Simulation summary

Ni_6 cluster supported on a WS2 monolayer, putative global minimum, unreacted with the surface; rev-vdW-DF2 (remark: the same calculation in r2SCAN+rVV10 missed its lab check; the program warned about an electronic state); cohesive energy per atom of the adsorbed cluster, including its bonding to the surface, vs. free atoms (positive = bound): 3.32 eV
a 6-atom Pt cluster on hydroxylated α-Al2O3(0001), with 15.3 bridging OH per nm², lowest form found, unreacted with the surface; PBEsol (remark: the same calculation in r2SCAN+rVV10 missed its lab check; the program warned about an electronic state); cohesive energy per atom of the adsorbed cluster, including its bonding to the surface, vs. free atoms (positive = bound): 4.22 eV
Co2/H-Si(111), with one H on every top Si atom, most stable isomer identified, with any surface reaction; HSE06+D3(BJ)//r2SCAN+rVV10 (remark: the same calculation in r2SCAN+rVV10 missed its lab check; it reacts with the surface, and a lower structure may well be missing); cohesive energy per atom of the adsorbed cluster, including its bonding to the surface, vs. free atoms (positive = bound): 1.90 eV
Al_4 on clean β-Si3N4(0001), putative global minimum, unreacted with the surface; HSE06+D3(BJ)//r2SCAN+rVV10 (remark: the same calculation in r2SCAN+rVV10 missed its lab check; the surface is metastable, as it has a lower form); cohesive energy per atom of the adsorbed cluster, including its bonding to the surface, vs. free atoms (positive = bound): 4.54 eV; fragmentation energy, N → 2 + 2 atoms, both fragments adsorbed: 0.42 eV
2-atom Sb cluster on a free-standing MoS2 monolayer with 1/16 of the top-layer S atoms removed, putative global minimum, unreacted with the surface; rev-vdW-DF2 (remark: the same calculation in r2SCAN+rVV10 missed its lab check; the flat form isn't level); cohesive energy per atom of the adsorbed cluster, including its bonding to the surface, vs. free atoms (positive = bound): 2.48 eV
Rh_2/SiO2(101) (α-cristobalite, 2.4 OSiMe3 nm⁻², 2.4 OH nm⁻²), putative global minimum, unreacted with the surface; HSE06+D3(BJ)//r2SCAN+rVV10 (remark: the same calculation in r2SCAN+rVV10 missed its lab check; may include a change of the surface itself; an atom lies within the surface; rests on an intact structure that is metastable against reacting with the surface; the flat form isn't level); cohesive energy per atom of the adsorbed cluster, including its bonding to the surface, vs. free atoms (positive = bound): 1.78 eV
2-atom In cluster on bare Ti-terminated TiN(111), putative global minimum, unreacted with the surface; RPBE (remark: the same calculation in r2SCAN+rVV10 missed its lab check; the slab's magnetism may be an artefact); cohesive energy per atom of the adsorbed cluster, including its bonding to the surface, vs. free atoms (positive = bound): 2.64 eV
5-atom Pt cluster on the Cu(111) surface, putative global minimum, unreacted with the surface; PBEsol (remark: the same calculation in r2SCAN+rVV10 missed its lab check; a larger cell may hold a lower, longer shape; the program warned about an electronic state); cohesive energy per atom of the adsorbed cluster, including its bonding to the surface, vs. free atoms (positive = bound): 5.57 eV
2-atom Sn cluster on the Ta(110) surface, putative global minimum, unreacted with the surface; PBEsol (remark: the same calculation in r2SCAN+rVV10 missed its lab check; the program warned about an electronic state); cohesive energy per atom of the adsorbed cluster, including its bonding to the surface, vs. free atoms (positive = bound): 4.54 eV
Au_2/1T-HfS2 (monolayer), putative global minimum, unreacted with the surface; HSE06+D3(BJ)//r2SCAN+rVV10 (remark: the same calculation in r2SCAN+rVV10 missed its lab check); cohesive energy per atom of the adsorbed cluster, including its bonding to the surface, vs. free atoms (positive = bound): 1.83 eV
2-atom Ni nanocluster on ML h-BN, putative global minimum, unreacted with the surface; rev-vdW-DF2 (remark: the same calculation in r2SCAN+rVV10 missed its lab check; the program warned about an electronic state); cohesive energy per atom of the adsorbed cluster, including its bonding to the surface, vs. free atoms (positive = bound): 1.84 eV
Pt_4/MgO(100) (clean surface), putative global minimum, unreacted with the surface; rev-vdW-DF2 (remark: the same calculation in r2SCAN+rVV10 missed its lab check; the program warned about an electronic state); cohesive energy per atom of the adsorbed cluster, including its bonding to the surface, vs. free atoms (positive = bound): 3.81 eV
4-atom Ta cluster on the bare m-HfO2(-111) surface, putative global minimum, unreacted with the surface; HSE06+D3(BJ)//r2SCAN+rVV10 (remark: the same calculation in r2SCAN+rVV10 missed its lab check); cohesive energy per atom of the adsorbed cluster, including its bonding to the surface, vs. free atoms (positive = bound): 5.61 eV
a 3-atom Pt cluster on Al(111), lowest form found, unreacted with the surface; PBEsol (remark: the same calculation in r2SCAN+rVV10 missed its lab check; the program warned about an electronic state); cohesive energy per atom of the adsorbed cluster, including its bonding to the surface, vs. free atoms (positive = bound): 6.94 eV
cluster of 2 platinum atoms on a (0001)-oriented 4H-SiC substrate passivated with one H per uppermost Si atom, most stable isomer identified, with any surface reaction; PBEsol (remark: the same calculation in r2SCAN+rVV10 missed its lab check; it reacts with the surface, and a lower structure may well be missing; the program warned about an electronic state); cohesive energy per atom of the adsorbed cluster, including its bonding to the surface, vs. free atoms (positive = bound): 5.15 eV
a 3-atom Pt cluster on Mo(110), lowest form found, unreacted with the surface; PBEsol (remark: the same calculation in r2SCAN+rVV10 missed its lab check; the program warned about an electronic state); cohesive energy per atom of the adsorbed cluster, including its bonding to the surface, vs. free atoms (positive = bound): 7.03 eV
a 3-atom Pt cluster on bare WC(0001), ending in W, lowest form found, unreacted with the surface; PBEsol (remark: the same calculation in r2SCAN+rVV10 missed its lab check; the program warned about an electronic state); cohesive energy per atom of the adsorbed cluster, including its bonding to the surface, vs. free atoms (positive = bound): 7.06 eV
In_2/AlN(10-10) (clean surface), putative global minimum, unreacted with the surface; HSE06+D3(BJ)//r2SCAN+rVV10 (remark: the same calculation in r2SCAN+rVV10 missed its lab check); cohesive energy per atom of the adsorbed cluster, including its bonding to the surface, vs. free atoms (positive = bound): 2.33 eV
Pt_5 cluster supported on a WSe2 monolayer, putative global minimum, unreacted with the surface; PBEsol (remark: the same calculation in r2SCAN+rVV10 missed its lab check; the program warned about an electronic state; a cluster changed between flat and heaped in this method; the flat form may be barely stable, or a saddle); cohesive energy per atom of the adsorbed cluster, including its bonding to the surface, vs. free atoms (positive = bound): 4.17 eV
a 6-atom Pt cluster on bare GaN(10-10), lowest form found, unreacted with the surface; PBEsol (remark: the same calculation in r2SCAN+rVV10 missed its lab check; a larger cell may hold a lower, longer shape; the program warned about an electronic state); cohesive energy per atom of the adsorbed cluster, including its bonding to the surface, vs. free atoms (positive = bound): 5.27 eV
a 4-atom Pt cluster on bare θ-TaN(0001), ending in Ta, lowest form found, unreacted with the surface; PBEsol (remark: the same calculation in r2SCAN+rVV10 missed its lab check; the program warned about an electronic state); cohesive energy per atom of the adsorbed cluster, including its bonding to the surface, vs. free atoms (positive = bound): 7.72 eV